Formula & Case & Theory & Remark & Cobalt 2p3/2 electron binding energy below the Fermi level after calibration against a single experimental peak [eV] \\
\hline
uncovered (0001) face of cobalt & surface Co atom (bonded to 9 Co, and to C of the adsorbate; 0.1 Å above the adsorbate-free surface's top heavy atom; one of 2 alike) beside reacted RuCp2 (split into C10H9Ru (on Co) and H (on Co)), coverage 1.19 per nm² & PBEsol ΔSCF on r2SCAN+rVV10 geometries & its lab check passed, but had no case like this; its calibration, in a metal, may not carry over; other products may be lower; about the mean of a spin-split line & 778.14 \\
bare CoSi2(111), ending in a Si-Co-Si trilayer & surface Co atom (bonded to 7 Si, and to S of the adsorbate; 0.3 Å below the adsorbate-free surface's top heavy atom) beside intact adsorbed H2S, coverage 0.91 per nm² & PBEsol ΔSCF on r2SCAN+rVV10 geometries & its lab check passed, but had no case like this; its calibration, in a metal, may not carry over; at best metastable, as a reacted form is lower & 778.45 \\